DFT results

According to WC, rhombohedral LaAl3 (lanthanum trialuminide) (R-3m, rhombohedral) (remark: doubtful: it includes the strain energy of another functional's geometry) has an energy relative to the P63/mmc structure of 46.16 meV/atom.